1. C11b MoSi2, neutral interstitial O (O_{i}), silicon-rich, 27 atoms/cell: DFT-PBEsol defect formation energy 1.82 eV
2. trigonal S3 Se1 Sn1 Ti1 in P3m1, neutral Sn interstitial (Sn_{i}), relative to the pure elements, supercell of 24 atoms: vdW-DF-cx (remark: doubtful: it includes the strain energy of another functional's geometry) defect formation energy 0.41 eV
3. hexagonal lanthanum nickel silicide (La2NiSi3) in P-6m2, neutral La interstitial (La_{i}), relative to the pure elements, supercell of 24 atoms: DFT-PBE (remark: doubtful: it includes the strain energy of another functional's geometry) defect formation energy 5.27 eV
4. ScAlN2 in P4/mmm, neutral N vacancy (next to 4 Al and 2 Sc), 32-atom cell, from the pure elements: DFT (LDA) (remark: doubtful: it includes the strain energy of another functional's geometry) defect formation energy 3.74 eV
5. Bi2O2Se in I4/mmm, neutral Bi vacancy, 25-atom cell, from the pure elements: MACE-MPA-0 (machine-learned potential) defect formation energy 3.65 eV
6. monoclinic Bi1 Sb1 Se1 Te2 in Cm, neutral Se vacancy defect (v_{Se}) (6-fold site), relative to the pure elements, supercell of 30 atoms: DFT (LDA) (remark: doubtful: it includes the strain energy of another functional's geometry) defect formation energy 2.20 eV
7. Re₃As₂S₃ in P6̄2m, hexagonal, neutral S-on-Re antisite, pure-element reservoirs, 24-atom supercell: DFT-PBEsol defect formation energy 0.59 eV
8. orthorhombic hafnium platinum silicide (HfPtSi) in Pnma, neutral Pt vacancy defect (v_{Pt}), relative to the pure elements, supercell of 24 atoms: PW91 (remark: doubtful: it includes the strain energy of another functional's geometry) defect formation energy 2.72 eV
9. trigonal Al2 As1 Ga1 P2 in P3m1, neutral Ga antisite on the As site (Ga_{As}), relative to the pure elements, supercell of 24 atoms: MACE-MPA-0+D3(BJ) (machine-learned potential) defect formation energy 1.72 eV
10. trigonal hafnium zirconium tantalum nitride (Hf2ZrTa3N6) in P3m1, neutral Hf vacancy defect (v_{Hf}) (site 2 of 2), relative to the pure elements, supercell of 48 atoms: DFT-PBEsol defect formation energy 1.57 eV
11. Cd2SSe in P3m1, neutral S vacancy, 36-atom cell, from the pure elements: DFT-PBE defect formation energy 2.75 eV
12. monoclinic indium aluminum phosphide (In4AlP5) in Cm, neutral In vacancy defect (v_{In}) (site 1 of 4), relative to the pure elements, supercell of 30 atoms: DFT-PBEsol defect formation energy 4.36 eV
13. hexagonal Ge3 N8 Si3 in P-6, neutral N vacancy defect (v_{N}) (next to 2 Ge and 1 Si), relative to the pure elements, supercell of 28 atoms: MACE-MPA-0 (machine-learned potential) defect formation energy 2.83 eV
14. rock-salt RbBr in Fm-3m, neutral Rb vacancy, 32-atom cell, Br-rich: PET-OMat-S (machine-learned potential) defect formation energy -0.81 eV
15. rhombohedral Ca2 F1 N1 in R-3m, neutral Ca vacancy defect (v_{Ca}), relative to the pure elements, supercell of 28 atoms: DFT (LDA) (remark: doubtful: it includes the strain energy of another functional's geometry) defect formation energy 5.17 eV
16. Al4TeSe2S in P3m1, neutral Se-on-S antisite, 32-atom cell, from the pure elements: PBE+D3(BJ) defect formation energy 0.38 eV